DFT results

BiKO2 [C2/c, No. 15], T/K = 300 by r²SCAN -> cutoff frequency for 50% of the phonon heat transport in 100 nm grains 41 cm⁻¹, cutoff frequency for 90% of the phonon heat transport in 100 nm grains 349 cm⁻¹
CuS4ScZr [Imma, No. 74], T/K = 300 by r²SCAN -> cutoff frequency for 50% of the phonon heat transport in 100 nm grains 58 cm⁻¹, cutoff frequency for 90% of the phonon heat transport in 100 nm grains 158 cm⁻¹